DFT results

With ωB97M-V//ωB97X-D3(BJ), we obtain for the gas-phase diatomic SiBr dissociating to Si + Br (remark: not checked against measurements) a bond dissociation energy at 0 K of 3.73 eV. Calculations on the gas-phase dissociation GaBr3(thf) → GaBr2(thf) + Br (thf: tetrahydrofuran) with B2GP-PLYP-D3(BJ)//ωB97X-D3(BJ) (remark: not checked against measurements) yield a bond dissociation energy at 0 K of 3.88 eV. Calculations on the gas-phase diatomic MnH dissociating to Mn + H with CCSD(T)//ωB97X-D3(BJ) (remark: not checked against measurements; a ground state's spin is unsure) yield a bond dissociation energy at 0 K of 1.56 eV. With ωB97M-V//ωB97X-D3(BJ), we obtain for the reaction HfH4(g) → HfH3(g) + H(g) (remark: not checked against measurements) a bond dissociation energy at 0 K of 3.39 eV. Calculations on the gas-phase dissociation AlHMe2 → AlMe2 + H with r2SCAN-D4//ωB97X-D3(BJ) (remark: not checked against measurements) yield a bond dissociation energy at 0 K of 3.45 eV. Calculations on the SiH2 + CO dissociation channel of the isolated SiH2(CO) molecule with CCSD(T)//ωB97X-D3(BJ) (remark: not checked against measurements) yield a bond dissociation energy at 0 K of 0.92 eV. With ωB97M-V//ωB97X-D3(BJ), we obtain for the HfCl3 + NC4H8 dissociation channel of the isolated HfCl3(NC4H8) molecule (ligand: pyrrolidino) (remark: not checked against measurements) a bond dissociation energy at 0 K of 4.19 eV. Calculations on the InCl2 + NH3 dissociation channel of the isolated InCl2(NH3) molecule with ωB97M-V//ωB97X-D3(BJ) (remark: not checked against measurements) yield a bond dissociation energy at 0 K of 0.90 eV. With ωB97M-V//ωB97X-D3(BJ), we obtain for the reaction SiClBr2I(g) → SiBr2I(g) + Cl(g) (remark: not checked against measurements) a bond dissociation energy at 0 K of 4.49 eV. With ωB97M-V//ωB97X-D3(BJ), we obtain for the reaction InHI(g) → InI(g) + H(g) (remark: not checked against measurements) a bond dissociation energy at 0 K of 0.91 eV. Calculations on the reaction (SiF3)2O(g) → SiF3OSiF2(g) + F(g) (parent molecule: hexafluorodisiloxane) with ωB97M-V//ωB97X-D3(BJ) (remark: not checked against measurements) yield a bond dissociation energy at 0 K of 7.04 eV. Calculations on the gas-phase dissociation MoCp(NH2) → MoCp + NH2 with B2GP-PLYP-D3(BJ)//ωB97X-D3(BJ) (remark: not checked against measurements) yield a bond dissociation energy at 0 K of 4.42 eV.